## H interstitial in low-density amorphous InGaZnO4 (5.53 g/cm³)
DFT-HSE06 results
remark: a learned potential made the glass; not checked against measurements; the RPA puts such levels lower in energy; some of its traps are shallow in r2SCAN, and may ionise in a larger cell
SD of the (+1/-1) CTL over sites: 0.19 eV
standard deviation of the (+1/-1) charge transition level over sites, after any downhill hop in each charge state: 0.21 eV

## H interstitial in amorphous In-Ga-Zn-O (In:Ga:Zn = 1:3:2)
HISS results
remark: a learned potential made the glass; not checked against measurements
standard deviation over sites of the (+1/-1) transition level (only hydride configurations counted for charge -1): 0.14 eV

## N on O's site in amorphous In-Ga-Zn oxide (In:Ga:Zn = 1:4:1)
HISS results
remark: a learned potential made the glass; not checked against measurements, and a related check on crystals missed; a single hole may be bound too weakly
SD of the (+1/0) CTL over sites: 0.42 eV
SD of the (0/-1) CTL over sites: 0.48 eV
standard deviation over sites of the (+1/0) transition level above the valence band maximum: 0.35 eV
standard deviation over sites of the (0/-1) transition level above the valence band maximum: 0.42 eV

## one H substituting for O in amorphous In-Ga-Zn oxide (In:Ga:Zn = 4:2:3)
HSE06 (relaxed in HSE06) results
remark: a learned potential made the glass; not checked against measurements; the RPA puts such levels lower in energy; leaves out sites that trap nothing; some of its traps are shallow in r2SCAN, and may ionise in a larger cell
SD of the (+1/-1) CTL over sites: 0.24 eV
standard deviation of the (+1/-1) charge transition level over sites, after any downhill hop in each charge state: 0.19 eV

## H interstitial in amorphous In-Ga-Zn-O (In:Ga:Zn = 10:1:1)
DD-PBE0 results
remark: a learned potential made the glass; not checked against measurements
standard deviation over sites of the (+1/-1) transition level (only hydride configurations counted for charge -1): 0.19 eV

## N_O defect in a-In-Ga-Zn-O with a cation ratio of In:Ga:Zn = 2:1:2
DD-PBE0 results
remark: a learned potential made the glass; not checked against measurements, and a related check on crystals missed; a single hole may be bound too weakly
SD of the (+1/0) CTL over sites: 0.42 eV
SD of the (0/-1) CTL over sites: 0.37 eV
standard deviation over sites of the (+1/0) transition level above the valence band maximum: 0.43 eV
standard deviation over sites of the (0/-1) transition level above the valence band maximum: 0.38 eV

## N_O in a-In2O3
DFT-r2SCAN results
remark: a learned potential made the glass; not checked against measurements, and a related check on crystals missed
SD of the (+1/-1) CTL over sites: 0.24 eV
standard deviation over sites of the (+1/-1) transition level above the valence band maximum: 0.28 eV

## chlorine incorporated in place of oxygen in an amorphous In-Ga-O network (In-to-Ga ratio of 1 to 2)
DFT-HSE06 results
remark: a learned potential made the glass; not checked against measurements; some of its traps are shallow in r2SCAN, and may ionise in a larger cell
SD of the (+1/-1) CTL over sites: 0.23 eV